Simulation summary

The complex formed by a zinc-on-aluminum substitution and an yttrium-on-aluminum substitution in 2H-AlN (charge 0, spin 1/2, about Cs symmetry, nucleus: N with 4 Al at 1.85 to 1.91 Å, 2.85 Å from the atom with the most spin, mean of 2 alike) was studied in PBEsol on HSE06 geometries, where its isotropic part of the nitrogen-14 hyperfine tensor equals 0.32 MHz, its dipolar hyperfine coupling T of ¹⁴N (A∥ = A_iso + 2T) equals 1.43 MHz, its e²Qq/h (¹⁴N) equals -0.37 MHz and its net spin within the atom's Voronoi cell equals 0.025 electrons.